Calculated properties

| formula | theory | shortest bond from adsorbate Br to surface Mo [Å] | longest C-H bond length within the adsorbate [Å] | C-Br bond length within the adsorbate [Å] |
|---|---|---|---|---|
| CH3Br adsorbed on Mo(110) | rev-vdW-DF2 | 2.68 | 1.10 | 2.08 |